DFT results

| compound | symmetry | system | theory | remark | result | observed |
|---|---|---|---|---|---|---|
| BeBrCl | Pbam | - | PBE+D3(BJ) | - | lowest zone-center optical phonon frequency (negative if imaginary) 32.04 cm⁻¹; average electronic part of the relative permittivity 2.854; n∞ (orientational average) 1.690 | - |
| ordered GeZr0.5Ti0.5O3 | #123 | - | SevenNet-l3i5 (machine-learned potential) | - | lowest zone-center optical phonon frequency (negative if imaginary) -278.1 cm⁻¹ | - |
| Sc2AlN3 | #71 | - | PET-OMat-S (machine-learned potential) | - | lowest zone-center optical phonon frequency (negative if imaginary) 24.56 cm⁻¹ | - |
| ordered AgAuTe0.5Se0.5 | #38 | - | SevenNet-0 (machine-learned potential) | - | lowest zone-center optical phonon frequency (negative if imaginary) 27.26 cm⁻¹ | - |
| fluorite-type PtGa2 | #225 | - | PBE | - | lowest zone-center optical phonon frequency (negative if imaginary) 153.2 cm⁻¹ | - |
| cubic perovskite BaMoO3 | #221 | under 4 GPa pressure | PBE | - | lowest zone-center optical phonon frequency (negative if imaginary) 143.6 cm⁻¹ | - |
| KNbO3 | #221 | - | PET-MAD-S 1.6 (machine-learned potential) | - | lowest zone-center optical phonon frequency (negative if imaginary) -208.2 cm⁻¹ | - |
| WS2 | P63/mmc | -2.4% biaxial strain in the (0001) plane | LDA | - | lowest zone-center optical phonon frequency (negative if imaginary) 29.49 cm⁻¹ | - |
| Cr2Tl | I4/mmm | +1.5% uniaxial strain along [001] | SevenNet-0 (machine-learned potential) | - | lowest zone-center optical phonon frequency (negative if imaginary) 82.42 cm⁻¹ | - |
| TaNbCN | #156 | - | PBEsol | - | lowest zone-center optical phonon frequency (negative if imaginary) 157.2 cm⁻¹ | - |
| ordered Mg0.5Zn0.5Br2 | #65 | - | PBE | - | lowest zone-center optical phonon frequency (negative if imaginary) -51.01 cm⁻¹; average electronic part of the relative permittivity 4.065 | - |
| K2CO3 | P63/mmc | +3% uniaxial strain along [0001], other dimensions held | PBE | - | lowest zone-center optical phonon frequency (negative if imaginary) 40.10 cm⁻¹; average electronic part of the relative permittivity 2.228; n∞ (orientational average) 1.493; Δn (ne − no) -0.139 | unstrained K2CO3 (monoclinic): refractive index 1.426 (at 589 nm, lower of two listed indices) |
| Nb2CGa MAX phase | #194 | - | PBEsol | - | lowest zone-center optical phonon frequency (negative if imaginary) 82.69 cm⁻¹ | - |
| TiAgAl2 | #123 | under 6 GPa pressure | r²SCAN | - | lowest zone-center optical phonon frequency (negative if imaginary) 164.9 cm⁻¹ | - |
| Au2PdSn2Sb | P-4m2 | - | MACE-MPA-0 (machine-learned potential) | - | lowest zone-center optical phonon frequency (negative if imaginary) -28.71 cm⁻¹ | - |
| Ag2I3 | #167 | - | PET-OMAD-S (machine-learned potential) | - | lowest zone-center optical phonon frequency (negative if imaginary) 42.92 cm⁻¹ | - |
| cubic SrTiO3 | Pm-3m | - | r²SCAN | doubtful | lowest zone-center optical phonon frequency (negative if imaginary) 64.03 cm⁻¹ | - |
| NaCuSe | #129 | -1.2% axial strain in the [110] direction | PBEsol | - | lowest zone-center optical phonon frequency (negative if imaginary) 48.42 cm⁻¹ | - |
| CoNi2Cu2 | #160 | - | MACE-MPA-0 (machine-learned potential) | - | lowest zone-center optical phonon frequency (negative if imaginary) 75.18 cm⁻¹ | - |
| Ir2Si | #194 | under 10 GPa pressure | r²SCAN | - | lowest zone-center optical phonon frequency (negative if imaginary) -150.1 cm⁻¹ | - |
| HfN | #194 | - | PET-MAD-S 1.6 (machine-learned potential) | - | lowest zone-center optical phonon frequency (negative if imaginary) 131.8 cm⁻¹ | - |
| SnGeO4 | I41md | - | PBEsol | - | lowest zone-center optical phonon frequency (negative if imaginary) 120.0 cm⁻¹ | - |
| ordered GaP0.5Sb0.5 | #160 | under 8 GPa pressure | PET-MAD-S 1.6 (machine-learned potential) | - | lowest zone-center optical phonon frequency (negative if imaginary) 50.12 cm⁻¹ | - |
| Cu2FeH6 | #225 | - | PBEsol | - | lowest zone-center optical phonon frequency (negative if imaginary) -564.1 cm⁻¹ | - |
| ordered Mg0.5Hg0.5Se0.5Te0.5 | #156 | - | MACE-MPA-0 (machine-learned potential) | - | lowest zone-center optical phonon frequency (negative if imaginary) 35.97 cm⁻¹ | - |
| ZnSe | #186 | fixed ZnS cell | PBEsol | - | lowest zone-center optical phonon frequency (negative if imaginary) 21.73 cm⁻¹ | - |
| Ba4Zr3SnO12 | P4/mmm | +2% biaxial strain in the (001) plane, other dimensions held | rigid-ion Morse (force field) | - | lowest zone-center optical phonon frequency (negative if imaginary) 62.03 cm⁻¹ | - |
| ordered Si0.5Ge0.125Sn0.375 | #35 | - | PET-OMAD-S (machine-learned potential) | - | lowest zone-center optical phonon frequency (negative if imaginary) 48.92 cm⁻¹ | - |
| CdCl2 | #166 | ε_biax = +2% in the (0001) plane, all other strains zero | r²SCAN+D3(BJ)-ATM | - | lowest zone-center optical phonon frequency (negative if imaginary) 130.9 cm⁻¹; average electronic part of the relative permittivity 3.172; n∞ (orientational average) 1.781; Δn (ne − no) -0.174 | unstrained CdCl2 (R-3m): refractive index 1.714 (at 589 nm, least principal value) |
| HfSnSi2O8 | #119 | - | SevenNet-0+D3(BJ) (machine-learned potential) | - | lowest zone-center optical phonon frequency (negative if imaginary) 136.7 cm⁻¹ | - |
| ZrSeTe | - | 2D form | PET-OMAD-S (machine-learned potential) | - | lowest zone-center optical phonon frequency (negative if imaginary) 77.24 cm⁻¹ | - |
| VW3 | #65 | +0.8% (010) biaxial strain | PBEsol | - | lowest zone-center optical phonon frequency (negative if imaginary) 94.41 cm⁻¹ | - |